Computed values

formula, space group, theory, shear modulus [GPa], Young's modulus [GPa]
HgCd4S5, I-4, r2SCAN+rVV10, 15, 43